When oxygen interstitial in the subsurface region of RuAl(100) (Al-terminated) (9.8 O/nm² adlayer (7 per cell), weakest-bound atom placed in its most stable position 2.15 to 4.3 Å beneath the surface, all others adsorbed) is calculated with r2SCAN+rVV10 on rescaled rev-vdW-DF2 geometries (remark: the same calculation in rev-vdW-DF2 missed its lab check on pure metals; the layer reconstructs the surface, and other reconstructions may be lower), the energy with respect to surface-adsorbed O is 2.68 eV.